Calculated properties

initially bare Si(100), with buckled dimers (p(2×2)), then modified (added HBr: 6.8 per nm²), recoil ejection of H from the surface, kick along the outward normal to the H atom, which has 1 H-Si bond to the surface and lies 1.61 Å below the highest atom, 1.18 nm² cell at 0 K by RPBE on r2SCAN geometries (remark: the same calculation in r2SCAN missed its lab check on differences between elements' cohesive energies) => E_removal (neutral H to infinite separation, unrelaxed) 3.41 eV